## InGa2AlSb4 (Pmm2)
DFT-PBEsol results
cell parameter a: 4.404 Å
b-axis length: 4.408 Å
lattice parameter c: 12.44 Å
mass density: 5.283 g cm⁻³
mean nearest-neighbour (NN) spacing: 2.680 Å
shortest center-to-vertex distance in the Sb coordination polyhedron: 2.659 Å

## Mo3 Re1 S4 Se4 (P3m1), ε_biax = -0.75% in the (0001) plane
PBE+D3(BJ) results
cell parameter a: 3.205 Å
lattice parameter c: 24.62 Å
mass density: 6.961 g cm⁻³
mean nearest-neighbour (NN) spacing: 2.447 Å
shortest center-to-vertex distance in the Se coordination polyhedron: 2.513 Å
distance from selenium to the furthest atom in its first coordination sphere: 2.521 Å